Computed values

When In3AsS3 (Cm) is calculated with r2SCAN, the median optical transition energy E_med is 5.053 eV.
When Pb (I4/mmm) is calculated with PBEsol, the crystallographic density Dx is 11.46 g/cm³, the mean distance to the closest neighbouring atom is 3.408 Å, the a is 4.121 Å, the c lattice constant is 3.536 Å and the average Pb-site bond length (14 nearest neighbors) is 3.630 Å. In the lab, Pb (fc cubic, Fm-3m) shows a density of 11.3 g/cm³ (293 K).